First-principles data

crystal  symmetry  system  method  linear CTE at 300 K (MD, universal potential) [ppm/K]
SrBa2B18  P4/mmm  temperature: 1600  PET-MAD, by classical dynamics at 300 K  6.3
Al3Ta5C  P6_3/mcm  temperature: 1600  PET-MAD, by classical dynamics at 300 K  8.6
AlZr4N2  Cmcm  temperature: 1600  PET-MAD, by classical dynamics at 300 K  9.9
Sn3Ca7O2  Cmmm  temperature: 1200  PET-MAD, by classical dynamics at 300 K  17.8
SnMg3Cs2P4  Ibam  temperature: 1200  PET-MAD, by classical dynamics at 300 K  22.9
orthorhombic Ni2Si  -  temperature: 1200  PET-MAD, by classical dynamics at 300 K  16.1
Ga2Sc4O  I4/mmm  temperature: 1200  PET-MAD, by classical dynamics at 300 K  8.3
C54-TiSi2  -  temperature: 1600  PET-MAD, by classical dynamics at 300 K  14.8